* sapphire (Al₂O₃), hafnium-on-aluminum substitution complexed with a missing oxygen atom, charge 0, spin 1/2, about C1 symmetry, nucleus: O with 4 Al at 1.86 to 2.02 Å, 3.01 Å from the atom with the most spin: PBEsol on HSE06 geometries isotropic ¹⁷O hyperfine coupling a -31.7 MHz, axial ¹⁷O hyperfine coupling b (A∥ = a + 2b) -3.69 MHz, quadrupole coupling eQVzz/h of ¹⁷O 2.42 MHz, net spin on the atom (in its Voronoi cell) 0.030 electrons
* reaction Ru(hfac)2(CO)2* → Ru(hfac)(CO)2* + hfac* on Ru(0001) precovered with 23.9 B per nm², 1.59 nm² cell, hfac: hexafluoroacetylacetonate: harmonic transition-state theory on optB88-vdW//rev-vdW-DF2 (remark: the same calculation in rev-vdW-DF2 missed its lab check on clean surfaces' barriers; the surface itself rearranges; the search may have missed a lower arrangement of the layer; only an estimate, as no saddle converged; may be too fast, as any rise to the separated fragments isn't counted) log10 of the forward rate constant in s⁻¹ (200 °C) 3.8, log10 of the forward rate constant in s⁻¹ (300 °C) 5.6, log10 of the forward rate constant in s⁻¹ (400 °C) 6.9, log10 of the reaction probability per collision from the gas (300 °C) -2.8
* H interstitial defect near the Al₂SiO₅–GaN(0001) interface, 2.5 Å into the amorphous Al2SiO5 from interface 1, the Ga face, (0001), of GaN against Al2SiO5, bonded to 1 O at charge +1, bonded to 1 Al + 1 Si at charge -1, Fermi level at the VBM of GaN, against H2 molecules: HSE06 hybrid DFT (remark: one site in one model; not checked against measurements) formation energy (charge +1) -2.65 eV, formation energy (charge 0) 2.64 eV
* gaseous ZrF3, name: zirconium trifluoride: binary-encounter-Bethe (BEB) theory on G0W0 levels//ωB97X-D3(BJ) (remark: not checked against measurements) electron-impact ionization rate coefficient (Maxwellian electrons, kT = 2 eV) 2.5e-16 m³/s, electron-impact ionization rate coefficient (Maxwellian electrons, kT = 3 eV) 1.5e-15 m³/s, electron-impact ionization rate coefficient (Maxwellian electrons, kT = 5 eV) 8.5e-15 m³/s, electron-impact ionization rate coefficient (Maxwellian electrons, kT = 10 eV) 4.5e-14 m³/s
* the gas-phase dissociative ionization e⁻ + SeCl(OSiMe3) → Se(OSiMe3)⁺ + Cl + 2 e⁻: PBE0-D3(BJ)//ωB97X-D3(BJ) (remark: not checked against measurements) thermochemical threshold energy at 0 K 10.64 eV
* glassy GeO₂, reaction Ge-O + HCl → Ge-Cl + H-O of one molecule with one Ge-O bond, at one 1.75 Å bond picked for a low transition state, with the attacked Ge bonded to 4 O, and the leaving O to 2 Ge at an angle of 119° to the bond, at the transition state: r2SCAN+rVV10 (remark: a learned potential made the glass; other bonds change too; the highest of 3 saddles; a higher saddle may lie on the way) distance from the attacked Ge to the leaving O 1.78 Å, distance from the attacked Ge to the molecule's Cl 3.36 Å, distance from the molecule's Cl to the transferred H 1.37 Å, distance from the leaving O to the transferred H 1.48 Å
* C-type La₂O₃, fluorine at an interstitial site, with the pure elements as reservoirs: rev-vdW-DF2 with HSE06 band edges (remark: a lower state may be missing; not checked against measurements) formation energy with Fermi level in mid gap -4.18 eV, most stable charge with Fermi level in mid gap -1 e
* ZrB2 in P6/mmm, AlB2-type structure, in tension along [0001], other stresses relaxed: r2SCAN meta-GGA shortest Zr-B distance (among the unstrained crystal's neighbours, at the highest stress) 2.91 Å, longest Zr-B distance (among the unstrained crystal's neighbours, at the highest stress) 2.91 Å, shortest B-B distance (among the unstrained crystal's neighbours, at the highest stress) 1.77 Å, longest B-B distance (among the unstrained crystal's neighbours, at the highest stress) 1.77 Å
* Mo in Im-3m, cubic, N_i–P_Mo defect pair, 108-site supercell: r2SCAN meta-GGA (remark: not checked against measurements; the interaction reaches far, so further shells and periodic images may matter; only an order of magnitude, with no vibrational entropy) log10 of the equilibrium pairing constant (the pairs' concentration over the product of the lone atoms', all per host atom, in dilute solution at 100 °C) 9.8, log10 of the equilibrium pairing constant (the pairs' concentration over the product of the lone atoms', all per host atom, in dilute solution at 400 °C) 5.6
* CH3C(CH3)NCCH3 adsorbed on Al-terminated Ni2Al3(10-11): rev-vdW-DF2 (remark: this method missed its lab check) formation energy (against CH4(g), NH3(g) and H2(g)) 3.56 eV
* SiO₂ on InGaZnO₄ (both amorphous, model 2), added N atom (bonded to 1 Ga at 1.90 Å, 1 Zn at 1.92 Å and 2 In at 2.07 to 2.36 Å; 1.6 Å into the amorphous InGaZnO4 from the interface) at an O vacancy with 2 N in place of 2 O beside it (charge 0; 2.6 Å into the amorphous InGaZnO4 from the interface) in a stack: PBEsol ΔSCF on HSE06 geometries (remark: atoms' shifts narrowly missed their lab check; one small model of the interface; includes a wider rearrangement of the stack; atoms move off their sites) core-level N 1s binding energy (from the valence band maximum of amorphous InGaZnO4, calibrated to one measured line) 395.22 eV
* NbAl₃ in I4/mmm, tetragonal, D022 structure, under a constant hydrostatic pressure of 4 GPa, in tension along [100], other stresses relaxed, stress and strain counted from the hydrostatic state: r2SCAN meta-GGA transverse strain (perpendicular to the load and to [010], at 1% tensile strain) -0.1 %, transverse strain (perpendicular to the load and to [010], at 2.5% tensile strain) -0.3 %, transverse strain (perpendicular to the load and to [010], at 5% tensile strain) -0.4 %, transverse strain (perpendicular to the load and to [010], at 7.5% tensile strain) -0.5 %, transverse strain (perpendicular to the load and to [010], at 10% tensile strain) -0.6 %, transverse strain (perpendicular to the load and to [010], at 12.5% tensile strain) -0.5 %
* (10-10) face of α-quartz SiO₂ carrying 7.6 vicinal silanol groups per nm², etch step (*O)2SiF2 + Cl2(g) → (*O)SiClF2 + *OCl (Cl2 breaking the Si-O back bond; once the site has reacted with 1 HF), 1.31 nm² cell: r2SCAN+rVV10 Si-Cl distance at the transition state (a bond that the reaction forms) 2.70 Å, O-Cl distance at the transition state (a bond that the reaction forms) 1.90 Å, Cl-Cl distance at the transition state (a bond that the reaction breaks) 2.31 Å, Si-O distance at the transition state (a bond that the reaction breaks) 3.06 Å
* RuSi in Pm-3m, cubic, interstitial helium (Heᵢ) diffusion, under 1 bar of He, as if the solution stayed dilute and no compound formed: r2SCAN + harmonic transition-state theory (remark: not checked against measurements; the barrier differs much at the rougher settings that chose the path) log10 of the permeability in atoms/(m s) (100 °C) -74.7, log10 of the permeability in atoms/(m s) (400 °C) -34.0, log10 of the permeability in atoms/(m s) (800 °C) -15.1
* crystalline MgCl₂ in R-3m, etch reaction MgCl2(s) + 2 CH3SH(g) → Mg(SCH3)2(g) + 2 HCl(g): RPBE//r2SCAN+rVV10 (remark: only r2SCAN+rVV10 has a lab check's verdict) overall reaction energy per atom removed 3.23 eV
* amorphous In-Ga-Zn-O (In:Ga:Zn = 10:1:1), In atom (bonded to 6 O; 3.71 Å from the defect) at interstitial H (charge -1; as H on metal; nearest metals In at 1.8 Å, Ga at 2.3 Å, In at 2.9 Å, In at 2.9 Å and In at 3.7 Å): r2SCAN meta-GGA (remark: not checked against measurements; a learned potential made the glass; usually not the lowest form at this charge; without the cell's charged background, about 0.2 eV higher per unit of positive charge; with the core hole its sign may differ) initial-state In 1s binding-energy shift (relative to its element's mean in the defect-free film) -0.69 eV, initial-state In 1s binding-energy shift (relative to the same atom without the defect) -0.11 eV